Simulation summary

H-terminated Si$_{0.5}$Ge$_{0.5}$(100)-(2×1) (one H per dimer atom), surface Si atom (bonded to Si and 2 Ge, and to O of the adsorbate; level with the adsorbate-free surface's top heavy atom) beside reacted tBuCOOH (turned into C5H11O2 (with H from the slab, on Si)), coverage 0.82 × 10¹⁴ cm⁻² by r2SCAN+rVV10 (remark: one random arrangement of the alloy; other products may be lower) => bond length Si-Si 2.36 Å, shortest bond length Si-Ge 2.41 Å, longest bond length Si-Ge 2.45 Å, bond length Si-O (to the adsorbate) 1.65 Å
aluminum-doped wurtzite Zn$_{0.67}$Mg$_{0.33}$O (8.33% of the cation sites) with 4.17% compensating cation vacancies, σ = 0, single SQS configuration, Zn$_{26}$Mg$_{16}$Al$_4$O$_{48}$ by DFT-HSE06 (remark: not checked against measurements) => longitudinal sound speed along c at open circuit 6.59 km/s
bare Ru(0001) slab, F atom (bonded to S; one of 2 alike) of intact adsorbed SF4, coverage 0.99 × 10¹⁴ cm⁻² by RPBE ΔSCF on r2SCAN+rVV10 geometries (remark: its lab check passed, but had no case like this; at best metastable, as a reacted form is lower) => core-level F 1s binding energy (from the Fermi level, calibrated to one measured line) 684.41 eV
H$_2$ on the (211) surface of iridium by optB88-vdW//rev-vdW-DF2 (remark: the same calculation in rev-vdW-DF2 missed its lab check; some starts fell apart, so it may be short-lived) => adsorption energy (negative if bound) -0.07 eV
low-density amorphous structure of InGaZnO$_4$ at 5.53 grams per cubic centimetre, Zn atom (bonded to 4 O at 1.94 to 2.00 Å), defect-free quenched configuration #1 by LAK on r2SCAN geometries (remark: such values missed their lab check; a learned potential made the glass) => quadrupole coupling C_Q of ⁶⁷Zn 14.9 MHz
F⁻ + AlFI⁺ ion-pair channel of gas-phase AlF$_2$I under electron impact by r2SCAN-D4//ωB97X-D3(BJ) (remark: not checked against measurements) => thermochemical threshold energy at 0 K 11.01 eV
amorphous SiO$_2$ with 4.1 OH/nm², reaction C4H12NOSi* + H* → C4H13NOSi at a full inhibitor layer of bis(dimethylamino)dimethylsilane (bound by SiMe2(NMe2)2 + H* → SiC4H12N* + C2H7N; 2.1 per nm²), 1.45 nm² supercell by transition-state theory on ωB97M-V//r2SCAN+rVV10 (remark: r2SCAN+rVV10 missed its lab check on layers' densities and losses; a lower path may exist; one patch of a glass that a learned potential made; the adsorbed product is no minimum; the loss may only thin the layer; the products lie above the transition state; the slab has a lower form) => log10 of the net rate per site in s⁻¹, ignoring competing reactions (150 °C) -10.7, log10 of the net rate per site in s⁻¹, ignoring competing reactions (250 °C) -5.1, log10 of the net rate per site in s⁻¹, ignoring competing reactions (350 °C) -1.5, log10 of the net rate per site in s⁻¹, ignoring competing reactions (450 °C) 0.9
scandium trialuminide (Al$_3$Sc) (space group Pm-3m), free-standing (111) slab, 0.71 nm thick,, slab of 3 atomic layers, ordered N adlayer (3.5 atoms/nm²) on the top surface, 300 K, transport along [1-21] by PBEsol on rescaled r2SCAN geometries (remark: not checked against measurements) => ballistic conductance per width (Fermi level shifted by -0.2 eV) 4.13 G₀/nm, ballistic conductance per width (Fermi level shifted by -0.1 eV) 4.04 G₀/nm, ballistic conductance per width (Fermi level shifted by +0.1 eV) 3.50 G₀/nm, ballistic conductance per width (Fermi level shifted by +0.2 eV) 3.64 G₀/nm
diamond cubic Si (space group Fd-3m), Tl on Si's site, in its lowest form at each charge by DFT-HSE06 => transition level above the valence band top at a hydrostatic volume change of -1.5% (0/-1) 0.196 eV, transition level above the valence band top at a hydrostatic volume change of +1.5% (0/-1) 0.206 eV, transition level above the valence band top at -2% biaxial strain in the (001) plane in the most favourable orientation (0/-1) 0.169 eV, transition level above the valence band top at +2% biaxial strain in the (001) plane in the most favourable orientation (0/-1) 0.110 eV, transition level above the valence band top at -1% strain under uniaxial stress along [110] in the most favourable orientation (0/-1) 0.171 eV, transition level above the valence band top at +1% strain under uniaxial stress along [110] in the most favourable orientation (0/-1) 0.188 eV
In-substituted wurtzite AlN (8.33% of all cation sites) with neighboring c-plane cation layers filled one by one, no applied stress or strain, Al$_{44}$In$_4$N$_{48}$ cell, mono-domain by DFT-r2SCAN (remark: not checked against measurements) => piezoelectric constant e33 1.37 C/m², piezoelectric constant e31 -0.57 C/m², piezoelectric constant e15 -0.33 C/m², piezoelectric constant e31,f of a clamped film -0.95 C/m²
the gas-phase reaction TiCl2(NH2)2 → TiCl(NH2)2 + Cl by a collision-limit estimate on PBE0-D3(BJ) (remark: not checked against measurements) => log10 of an upper bound on the high-pressure rate constant in s⁻¹ (200 °C) -28.0, log10 of an upper bound on the high-pressure rate constant in s⁻¹ (300 °C) -20.2, log10 of an upper bound on the high-pressure rate constant in s⁻¹ (400 °C) -14.7
W(110) (clean surface), dimethylbis(methylcyclopentadienyl)hafnium adsorbed on a full inhibitor layer of aniline (bound by aniline → C6H6N* + ½ H2; 2.0 per nm²), 1.48 nm² supercell by transition-state theory on rev-vdW-DF2//r2SCAN+rVV10 (remark: not checked against measurements; with estimated vibrations) => Arrhenius activation energy of molecular desorption (250 °C) 0.82 eV, log10 of the rate constant of molecular desorption in s⁻¹ (150 °C) 8.6, log10 of the rate constant of molecular desorption in s⁻¹ (250 °C) 10.5, log10 of the rate constant of molecular desorption in s⁻¹ (350 °C) 11.7
the aqueous oxidation of the Ge-Ge bond of Ge(GeH3)2F-GeH3 (a cluster model of germanium) by HO2⁻, 3 further explicit waters, etchant at 1 mol/L, multistep oxidation by ωB97M-V/SMD//B3LYP-D4 (remark: this method missed its lab check) => electronic energy of the reactant complex relative to the separated reactants -37.1 kJ/mol, electronic energy of the intermediate relative to the separated reactants (adduct) -72.5 kJ/mol, electronic energy of the second transition state relative to the separated reactants (Ge-O forms, Ge-Ge breaks and O-O breaks) 16.3 kJ/mol, electronic energy of the product complex relative to the separated reactants -437.1 kJ/mol
near-interface Si vacancy in HfO$_2$/Si(001), 0.3 Å into the Si from interface 1, the upper (001) face of Si against HfO2, at a site bonded to 2 O + 2 Si by DFT-HSE06 (remark: one site in one model; a metastable level; includes a wider rearrangement of the stack; not converged with the cell's size; this method missed its lab check; includes rebonding) => vertical level above valence band of Si (charge -1 to -2) 1.18 eV, relaxation energy after the vertical transition (charge -1 to -2) 0.37 eV, vertical level above valence band of Si (charge -2 to -1) 0.39 eV, relaxation energy after the vertical transition (charge -2 to -1) 0.43 eV, mass-weighted displacement ΔQ between the charge states (-1/-2) 5.5 amu^½ Å
TiNI$_3$ adsorbate on the N/Ti-terminated TiN(100) facet by r2SCAN+rVV10//rev-vdW-DF2 (remark: the same calculation in rev-vdW-DF2 missed its lab check) => formation energy (against Ti(s), HI(g), NH3(g) and H2(g)) -7.36 eV
amorphous In-Ga-Zn oxide (In:Ga:Zn = 1:3:2), Ga atom (neighbours O at 1.81, 1.83 and 1.88 Å; H at 1.56 Å; nearest metal Ga at 3.02 Å; 1.56 Å from the defect) at an O vacancy holding one H (charge +1; as H on metal; the missing O was bonded to 2 Ga and 1 Zn; nearest metals Ga at 1.7 Å, Zn at 1.9 Å, Ga at 2.1 Å, Ga at 2.9 Å and In at 3.5 Å) by DFT-r2SCAN (remark: not checked against measurements; a learned potential made the glass; without the cell's charged background, about 0.2 eV higher per unit of positive charge; with the core hole its sign may differ) => initial-state Ga 1s binding-energy shift (relative to its element's mean in the defect-free film) 0.15 eV, initial-state Ga 1s binding-energy shift (relative to the same atom without the defect) 0.35 eV
Ru segregant at the O-terminated Ir(111)/SiO$_2$(0001) coincidence interface (SiO$_2$ as α-quartz), 1 solute per 0.83 nm², 13:4 surface unit cell match, twist angle 13.9°, SiO$_2$ strain -0.4% and -0.4% by DFT-r2SCAN (remark: not checked against measurements; an idealized interface, with no sites tried inside the SiO2; the partner has distorted) => segregation energy from a substitutional site in bulk Ir (negative if bound) (most stable site) -0.39 eV
amorphous GaZnO_x (Ga/Zn = 1/5), Zn atom (bonded to 4 O at 1.94 to 2.04 Å), defect-free quenched configuration #1 by HSE06 on r2SCAN geometries (remark: such values missed their lab check; a learned potential made the glass) => quadrupole coupling C_Q of ⁶⁷Zn 13.3 MHz
gas-phase DI channel e⁻ + PtOBr → 2e⁻ + PtO⁺ + Br by CCSD(T)//ωB97X-D3(BJ) (remark: not checked against measurements; some of this molecule's thresholds have a large triples correction; a ground state's spin is unsure) => thermochemical threshold energy at 0 K 12.72 eV
reaction MoO2Br2(g) + 2 NH3(g) → Mo(s) + N2(g) + 2 HBr(g) + 2 H2O(g) by RPBE//rev-vdW-DF2 (remark: this method missed its lab check, putting depositions too far uphill) => electronic reaction energy 2.49 eV, reaction free energy with each gas at 1 bar (200 °C) 0.97 eV, reaction free energy with each gas at 1 bar (300 °C) 0.71 eV, reaction free energy with each gas at 1 bar (400 °C) 0.45 eV
gas-phase ligand exchange Cu(Me-amd) + SiH3N(CH3)2 → Cu(N(CH3)2) + SiH3N(C(CH3)(NCH3))(CH3), Me-amd: N,N'-dimethylacetamidinate by transition-state theory with Eckart tunneling on r2SCAN-D4//ωB97X-D3(BJ) (remark: not checked against measurements; in ωB97M-V at 300 °C it's limited by the products' separation, so only an upper bound; overstated, as the saddle lies below the reactants) => log10 of the rate constant in cm³ molecule⁻¹ s⁻¹ (100 °C, high-pressure limit) -18.4, log10 of the rate constant in cm³ molecule⁻¹ s⁻¹ (200 °C, high-pressure limit) -16.6, log10 of the rate constant in cm³ molecule⁻¹ s⁻¹ (300 °C, high-pressure limit) -15.4, log10 of the rate constant in cm³ molecule⁻¹ s⁻¹ (400 °C, high-pressure limit) -14.5
hydroxylated m-ZrO$_2$(-111) slab carrying 4.5 bridging OH per nm², reaction O-H* + MoCl5 → O-MoCl4* + HCl at a full inhibitor layer of aniline (bound by aniline + OH* → C6H6N* + H2O; 2.3 per nm²), less one molecule per cell,, 1.33 nm² slab cell, gas phase at 10 Pa by transition-state theory on rev-vdW-DF2//r2SCAN+rVV10 (remark: not checked against measurements; its electronic state is in doubt; with estimated vibrations) => Arrhenius activation energy of the reaction from the adsorbed state (400 °C) 0.67 eV, log10 of the rate constant of the reaction from the adsorbed state in s⁻¹ (400 °C) 8.6, log10 of the reverse rate constant in s⁻¹ (400 °C) 4.9, log10 of the reaction probability per collision (400 °C) 0.0
interstitial B in a metal/insulator/metal stack of amorphous Al$_2$O$_3$ between Mo(110) electrodes, with 6.2 more O per nm², interface 1, 1.2 Å from the electrode's surface plane, 8.9×10¹³ /cm² by DFT-PBEsol (remark: one site in one model; not checked against measurements) => formation energy at the electrode's Fermi level (against α-rhombohedral B) -0.39 eV
OH⁻-induced splitting of Si(SiH$_3$)$_2$(OH)-GeH$_3$ (SiGe model cluster) at its Si–Ge bond under aqueous conditions, extra explicit H2O: 3, etchant: 1 mol/L, pathway: direct, no adduct by PBE0-D3(BJ)/SMD//B3LYP-D4 (remark: this method missed its lab check; ωB97M-V's barriers for Ge and SiGe are far above those from measured etch rates) => Gibbs energy barrier at 25 °C (largest rise from the reactants or any minimum reached first) 64.4 kJ/mol, log10 of the Eyring rate per bond in s⁻¹ (25 °C, 1 mol/L of etchant) 1.5